Simulation summary

monoclinic NaCaPt2Ge (sodium calcium platinum germanide) (C2) / r²SCAN / density: 8.53 g/cm³ / energy above competing phases: -17 meV/atom / cohesive energy: 4.48 eV/atom / states at Fermi level: 0.23 per eV per atom
HfTe2 (Fd-3m) / r²SCAN / density: 7.49 g/cm³ / energy above competing phases: 21 meV/atom / cohesive energy: 4.61 eV/atom / states at Fermi level: 0.03 per eV per atom
orthorhombic PbTiO3 (lead titanium oxide) (Amm2) / r2SCAN+rVV10 / density: 8.12 g/cm³ / energy above competing phases: -36 meV/atom / cohesive energy: 5.91 eV/atom; vs observed: PbTiO3 (P4mm): density = 7.9 g/cm³ (single crystal)
orthorhombic intermetallic GdTl2 (Cmmm) / r²SCAN / density: 11.53 g/cm³ / energy above competing phases: 4 meV/atom / cohesive energy: 3.09 eV/atom / states at Fermi level: 0.43 per eV per atom
orthorhombic intermetallic DyCoGa (Pnma) / r²SCAN / density: 9.00 g/cm³ / energy above competing phases: 25 meV/atom / states at Fermi level: 0.61 per eV per atom
triclinic Sr15Ni16CrO48 (strontium nickel chromium oxide) (P1) / r2SCAN+U / density: 5.30 g/cm³ / energy above competing phases: 69 meV/atom
orthorhombic Sc2Nb3Ge3 (scandium niobium germanide) (Amm2) / r²SCAN / density: 6.77 g/cm³ / energy above competing phases: 17 meV/atom / cohesive energy: 5.58 eV/atom / states at Fermi level: 0.45 per eV per atom
monoclinic Bi2CdO4 (bismuth cadmium oxide) (P2/c) / r²SCAN / density: 8.01 g/cm³ / energy above competing phases: 121 meV/atom / cohesive energy: 3.59 eV/atom
hexagonal Zr5CuSb3 (zirconium copper antimonide) (P6_3/mcm) / r²SCAN / density: 7.85 g/cm³ / energy above competing phases: -60 meV/atom / cohesive energy: 5.20 eV/atom / states at Fermi level: 0.48 per eV per atom
rhombohedral Zr4CN3 (R-3m) / PBEsol / density: 7.22 g/cm³ / energy above competing phases: 12 meV/atom / states at Fermi level: 0.30 per eV per atom
B2 VRu (Pm-3m) / r²SCAN / density: 9.38 g/cm³ / energy above competing phases: 16 meV/atom / cohesive energy: 5.80 eV/atom / states at Fermi level: 0.97 per eV per atom
monoclinic BeSiAsP (Cc) / r2SCAN+rVV10 / density: 3.36 g/cm³ / energy above competing phases: 3 meV/atom / cohesive energy: 4.20 eV/atom
G-phase Mg6Ni16Si7 / r²SCAN / density: 6.05 g/cm³ / energy above competing phases: -59 meV/atom / cohesive energy: 4.58 eV/atom / states at Fermi level: 0.58 per eV per atom
orthorhombic Sr2Au3As (strontium gold arsenide) (Imm2) / r²SCAN / density: 9.27 g/cm³ / energy above competing phases: 32 meV/atom / cohesive energy: 3.67 eV/atom / states at Fermi level: 0.20 per eV per atom
ZrTiMo (P4/nmm) / r²SCAN / density: 7.04 g/cm³ / energy above competing phases: 102 meV/atom / cohesive energy: 5.32 eV/atom / states at Fermi level: 1.17 per eV per atom
Nb2NiSi2 (Immm) / r²SCAN / density: 7.07 g/cm³ / energy above competing phases: -36 meV/atom / cohesive energy: 6.14 eV/atom / states at Fermi level: 0.24 per eV per atom
hexagonal Ta2GaP (tantalum gallium phosphide) (P6_3/mmc), nonmagnetic calculation / r²SCAN / density: 11.39 g/cm³ / cohesive energy: 5.93 eV/atom / states at Fermi level: 0.454 per eV per atom
Zn2Ge2As3P (C2) / r²SCAN / density: 5.06 g/cm³ / energy above competing phases: 3 meV/atom / cohesive energy: 3.08 eV/atom
rhombohedral CaGe(BO3)2 (R-3) / r²SCAN / density: 3.82 g/cm³ / energy above competing phases: 6 meV/atom / cohesive energy: 6.14 eV/atom
GeSb4Se4 (P-3m1) / r2SCAN+rVV10 / density: 5.94 g/cm³ / energy above competing phases: 36 meV/atom / cohesive energy: 3.07 eV/atom / states at Fermi level: 0.01 per eV per atom
trigonal GeAs4Te7 (P-3m1) / r²SCAN / density: 6.05 g/cm³ / energy above competing phases: 38 meV/atom / cohesive energy: 2.58 eV/atom
tetragonal Sr2TcO4 (strontium technetium oxide) (I4/mmm) / r²SCAN / density: 5.73 g/cm³ / energy above competing phases: -19 meV/atom / cohesive energy: 5.65 eV/atom
orthorhombic Sc4SeS2 (Cmcm) / r2SCAN+rVV10 / density: 4.03 g/cm³ / energy above competing phases: 73 meV/atom / cohesive energy: 5.39 eV/atom / states at Fermi level: 0.48 per eV per atom
CeNiC2 (Amm2) / r²SCAN / density: 7.02 g/cm³ / energy above competing phases: -46 meV/atom / cohesive energy: 6.30 eV/atom / states at Fermi level: 0.45 per eV per atom
orthorhombic Pt2CuB (platinum copper boride) (Cmcm) / r²SCAN / density: 15.55 g/cm³ / energy above competing phases: -13 meV/atom / cohesive energy: 5.62 eV/atom / states at Fermi level: 0.25 per eV per atom
hexagonal SrLa4Si3O13 (P6_3) / r²SCAN / density: 5.25 g/cm³ / energy above competing phases: -40 meV/atom / cohesive energy: 6.82 eV/atom
tetragonal CaGeN (P4/nmm) / r²SCAN / density: 4.42 g/cm³ / energy above competing phases: 33 meV/atom / cohesive energy: 4.36 eV/atom / states at Fermi level: 0.17 per eV per atom
hexagonal intermetallic Na2CdSn (P6_3/mmc) / optB86b-vdW / density: 4.22 g/cm³ / energy above competing phases: -33 meV/atom / states at Fermi level: 0.09 per eV per atom
tetragonal NaCu7Zn16Al8S32 (I-42m) / B3LYP / density: 3.52 g/cm³ / energy above competing phases: 8 meV/atom
rhombohedral NaPrSe2 (sodium praseodymium selenide) (R-3m) / r²SCAN / density: 4.81 g/cm³ / energy above competing phases: -79 meV/atom
orthorhombic Hf3SiC (Cmcm) / r²SCAN / density: 11.65 g/cm³ / energy above competing phases: 40 meV/atom / cohesive energy: 7.14 eV/atom / states at Fermi level: 0.47 per eV per atom
rhombohedral CoSnF6 (cobalt tin fluoride) (R-3) / r2SCAN+rVV10 / density: 4.76 g/cm³ / energy above competing phases: -65 meV/atom / cohesive energy: 4.31 eV/atom